Computed values

HSE06 ΔSCF on r²SCAN+rVV10 geometries predicts that a surface Zn atom (bonded to 4 O; 1.2 Å below the adsorbate-free surface's top heavy atom; one of 2 alike) beside intact adsorbed ClF3 on ZnO(0001) (wurtzite, hydroxylated, 5.6 bridging OH/nm²) (surface coverage 0.92 nm⁻²) (remark: its lab check passed, but had no case like this; the slab has an unscreened polarization field; partly dissociated, with a bond stretched by over 18%; the slab's own field lowers the top's lines by roughly 0.2 eV against the substrate's; its calibration, in a metal, may not carry over; at best metastable, as a reacted form is lower; a bond of the surface opens) has a BE(Zn 2p3/2) relative to E$_{vac}$ of the surface prior to adsorption (single-line experimental calibration) of 1024.77 eV.